Calculated properties

## TaMoSe4 (space group P-6m2), Cl substituting for Se (next to 3 Ta), 1 in 16
PBE+D3(BJ) results
substitution energy: -0.96 eV